When zinc diffusion along the Σ5 (310)[001] symmetric tilt grain boundary in fcc copper is calculated with DFT-PBEsol (remark: the same calculation in r2SCAN missed its lab check; may depend on the cell's width), the activation enthalpy of diffusion in the [1-30] direction, including any defect formation enthalpy is 1.13 eV, the activation energy difference relative to bulk diffusion, along the easiest direction is -1.20 eV and the Ea,gb(min) − Ea,bulk + ΔE_seg is -1.40 eV.